Computed values

Mo4NiPtAg2 (Pmm2, #25) (1/1 superlattice) was studied in DFT (PBEsol), where its near-Fermi-level density of states (DOS, window half-width ≈ 0.4 eV) equals 0.778 states/eV per atom. Sn2ZrRuO6 (R3m) was studied in DFT (PBEsol), where its near-Fermi-level density of states (DOS, window half-width ≈ 0.4 eV) equals 0.353 states/eV per atom, its spin polarization around the Fermi energy equals -61.88 % and its largest local magnetic moment (spin contribution) equals 1.030 Bohr magnetons. CoNiAsP (P3m1, #156) (3/3 superlattice) was studied in DFT (PBEsol), where its near-Fermi-level density of states (DOS, window half-width ≈ 0.4 eV) equals 0.624 states/eV per atom. Fe2Co2N (P4/mmm, #123) was studied in r2SCAN meta-GGA, where its near-Fermi-level density of states (DOS, window half-width ≈ 0.4 eV) equals 0.730 states/eV per atom, its spin polarization around the Fermi energy equals -73.75 % and its largest local magnetic moment (spin contribution) equals 2.756 Bohr magnetons. Within DFT (PBE), FeMnB2 (Pmc2_1, #26) is found to have a near-Fermi-level density of states (DOS, window half-width ≈ 0.4 eV) of 0.562 states/eV per atom, a spin polarization around the Fermi energy of -43.49 % and a largest local magnetic moment (spin contribution) of 1.655 Bohr magnetons. HfZrTi2N2 (Pm) (1 + 1 superlattice) was studied in r2SCAN meta-GGA, where its near-Fermi-level density of states (DOS, window half-width ≈ 0.4 eV) equals 0.464 states/eV per atom. CoPtGeSi (P4mm, #99) was studied in SCAN (remark: doubtful), where its near-Fermi-level density of states (DOS, window half-width ≈ 0.4 eV) equals 0.500 states/eV per atom. ZrTi2VSi2Ge2 (Pmm2) (1 + 1 superlattice) was studied in r²SCAN+rVV10, where its near-Fermi-level density of states (DOS, window half-width ≈ 0.4 eV) equals 0.541 states/eV per atom. Within DFT-LDA, Ta2WCo (Fm-3m, #225) is found to have a near-Fermi-level density of states (DOS, window half-width ≈ 0.4 eV) of 0.814 states/eV per atom, a spin polarization around the Fermi energy of 10.67 % and a largest local magnetic moment (spin contribution) of 0.774 Bohr magnetons. Within r²SCAN+SOC, SnPbGe2P2As2 (Cm, #8) (1/1 superlattice) is found to have a near-Fermi-level density of states (DOS, window half-width ≈ 0.4 eV) of 0.268 states/eV per atom. Pd (Fm-3m, #225) was studied in r2SCAN meta-GGA (remark: doubtful), where its near-Fermi-level density of states (DOS, window half-width ≈ 0.4 eV) equals 1.621 states/eV per atom. CoPtNi2 (P2/m) was studied in PW91, where its near-Fermi-level density of states (DOS, window half-width ≈ 0.4 eV) equals 1.311 states/eV per atom, its spin polarization around the Fermi energy equals -60.56 % and its largest local magnetic moment (spin contribution) equals 1.739 Bohr magnetons. CrMoN2 (P6_3/mmc, #194) was studied in PW91, where its near-Fermi-level density of states (DOS, window half-width ≈ 0.4 eV) equals 0.594 states/eV per atom. Within DFT (PBE), rutile VO2 (P42/mnm) is found to have a near-Fermi-level density of states (DOS, window half-width ≈ 0.4 eV) of 0.523 states/eV per atom, a spin polarization around the Fermi energy of 78.76 % and a largest local magnetic moment (spin contribution) of 0.910 Bohr magnetons. Within DFT (PBE), Mn2NiCuBi2 (P-4m2, #115) is found to have a near-Fermi-level density of states (DOS, window half-width ≈ 0.4 eV) of 0.311 states/eV per atom, a spin polarization around the Fermi energy of 8.10 % and a largest local magnetic moment (spin contribution) of 4.020 Bohr magnetons. Within rSCAN, GaNiZn2Sb2 (P-4m2) (1 + 1 superlattice) is found to have a near-Fermi-level density of states (DOS, window half-width ≈ 0.4 eV) of 0.360 states/eV per atom.